{"compound": "CoSi", "space_group": "Pnma, no. 62", "system": "+1% uniaxial strain along [010]", "method": "LDA", "calculated band gap [eV]": 0.00}